Computed values

1. Pb₂SrI₂Br₄ (Pm): rVV10 mean distance from Br to its 3 nearest neighbours 3.090 Å, mean distance from I to its 3 nearest neighbours 3.273 Å
2. SrGe₂I₃Br₃ (Cm): r²SCAN+rVV10 mean distance from Br to its 3 nearest neighbours 2.915 Å, mean distance from I to its 3 nearest neighbours 3.084 Å
3. ZnTa₂BrCl₅ (Cm): r²SCAN+D3(BJ) mean distance from Br to its 3 nearest neighbours 2.668 Å, mean distance from Cl to its 3 nearest neighbours 2.506 Å